| Compound | System | Functional | Remark | Result |
|---|---|---|---|---|
| dried a-SiO2 substrate with strained Si exposed at the surface and free OH at 1.4 groups/nm² | MoO2Cl2 adsorbed on a full inhibitor layer of butanethiol (bound by BuSH → C4H9S* + H*; 0.7 per nm²), 1.45 nm² supercell | transition-state theory on optB88-vdW//r2SCAN+rVV10 | not checked against measurements; one patch of a glass that a learned potential made; the slab has a lower form; with estimated vibrations | Arrhenius activation energy of molecular desorption at 400 °C 0.60 eV; log10 k_des (k_des in s⁻¹) for desorption of the intact molecule at 250 °C 10.6; log10 k_des (k_des in s⁻¹) for desorption of the intact molecule at 400 °C 12.0; log10 k_des (k_des in s⁻¹) for desorption of the intact molecule at 550 °C 12.8 |
| bare Mo(110) slab | 1,3-diisopropylimidazol-2-ylidene adsorbed, 1.12 nm² supercell | transition-state theory on r2SCAN+rVV10 | - | Arrhenius activation energy of molecular desorption at 250 °C 3.88 eV; log10 of the attempt frequency for molecular desorption in s⁻¹ at 250 °C 19.4; log10 k_des (k_des in s⁻¹) for desorption of the intact molecule at 150 °C -26.9; log10 k_des (k_des in s⁻¹) for desorption of the intact molecule at 250 °C -18.0; log10 k_des (k_des in s⁻¹) for desorption of the intact molecule at 350 °C -12.0; log10 k_des (k_des in s⁻¹) for desorption of the intact molecule at 450 °C -7.7 |